Simulation summary

## β-Si3N4 (space group P63/m), Sc on Si's site, charge 0, spin 1/2, about Cs symmetry, nucleus: N with 3 Si at 1.71 to 1.74 Å, 2.74 Å from the atom with the most spin, mean of 2 alike
HSE results
isotropic part of the nitrogen-14 hyperfine tensor: 0.33 MHz
¹⁴N anisotropic hyperfine constant b (A∥ = a + 2b): 1.43 MHz
¹⁴N nuclear quadrupole coupling constant: -2.27 MHz
EFG asymmetry (V_xx − V_yy)/V_zz: 0.15
local spin population from Voronoi analysis: 0.021 electrons
p-projected spin magnetization within the atom's PAW sphere: 0.016 electrons